MgCu2-type BaRh<sub>2</sub> by LDA (VWN) => density of states within about 0.2 eV of the Fermi energy 1.351 states/eV per atom, largest local magnetic moment (spin contribution) 0.000 Bohr magnetons